DFT results

copper (space group Fm-3m), pair of substitutional Ru and P atoms on the Cu sublattice, 108-site supercell, pair separation 3.63 Å, lattice-site separation 3.57 Å, 4 common host neighbors / RPBE on rescaled r2SCAN geometries (remark: the same calculation in r2SCAN missed its lab check on indium's pairs in Cu and Ag) / pair binding energy (positive when binding is favorable) -0.062 eV